DFT results

GaN, Sr incorporated on the Ga sublattice, total magnetization (μB): 1 for q = 0, 0 for q = -1 by DD-r2SCAN (remark: from an extrapolated curve; such barriers missed their lab check, and real ones can be far lower) → height of the crossing point above the initial-state minimum in the configuration coordinate diagram, hole capture at q = -1 0.11 eV
m-HfO₂, Te incorporated on the O sublattice, O site surrounded by 4 Hf atoms averaging 2.20 Å away, m_tot(q = +3) = 1 μB, m_tot(q = +2) = 0 μB, q = +2 not in its ground-state configuration by HSE06 hybrid DFT (remark: it has rearranged away from the named sites; one charge is never the lowest (negative U); such barriers missed their lab check, and real ones can be far lower) → classical barrier to electron trapping by the defect in charge state +3, from configuration-coordinate curves 0.86 eV, Marcus activation energy for electron capture by the defect in charge state +3 0.87 eV
β-Si₃N₄ [P6₃/m], interstitial N, overall spin moment 1 μB when the defect charge is 0, 0 μB when it is -1, metastable arrangement when it is 0 by DD-r2SCAN (remark: from an extrapolated curve; such barriers missed their lab check, and real ones can be far lower) → height of the crossing point above the initial-state minimum in the configuration coordinate diagram, hole capture at q = -1 0.17 eV
alpha-quartz SiO2 [P3221], P on O's site, net spin 2 μB at charge +1 and 1 μB at charge 0 by DD-r2SCAN (remark: the spin is unsure; such barriers missed their lab check, and real ones can be far lower) → height of the crossing point above the initial-state minimum in the configuration coordinate diagram, hole capture at q = 0 1.70 eV, Marcus barrier for hole capture in charge state 0 1.31 eV
4H-SiC, Pd incorporated on the Si sublattice, at the h site of Si, total magnetic moment 1 μ_B for q = +1 and 2 μ_B for q = 0 by HSE06 hybrid DFT (remark: from an extrapolated curve; such barriers missed their lab check, and real ones can be far lower) → height of the crossing point above the initial-state minimum in the configuration coordinate diagram, hole capture at q = 0 0.45 eV
Ge, Ti in an interstitial position, total magnetization (μB): 2 for q = +2, 3 for q = +1 by HISS (remark: from an extrapolated curve; such barriers missed their lab check, and real ones can be far lower) → height of the crossing point above the initial-state minimum in the configuration coordinate diagram, hole capture at q = +1 0.39 eV
diamond cubic Si [Fd-3m], W on Si's site, net spin 2 μB at charge 0 and 1 μB at charge -1 by HSE06 hybrid DFT (remark: such barriers missed their lab check, and real ones can be far lower) → classical barrier to electron trapping by the defect in charge state 0, from configuration-coordinate curves 0.00 eV, Marcus activation energy for electron capture by the defect in charge state 0 0.00 eV
AlN, Ca incorporated on the Al sublattice, total magnetization (μB): 1 for q = 0, 0 for q = -1 by DD-r2SCAN (remark: from an extrapolated curve; such barriers missed their lab check, and real ones can be far lower) → height of the crossing point above the initial-state minimum in the configuration coordinate diagram, hole capture at q = -1 0.21 eV